Simulation summary

Task: estimate the r²SCAN+rVV10 result for magnesium and molybdenum co-doped ZrO2, antipolar orthorhombic phase (Pbca), at 6.25% and 6.25% of cation sites, respectively (fully relaxed Zr28Mg2Mo2O64 supercell, one special quasi-random structure).
Answer: mean net Bader charge of Mg 1.78 e, mean net Bader charge of Zr 2.69 e, mean net Bader charge of Mo 2.86 e and mean net Bader charge of O -1.32 e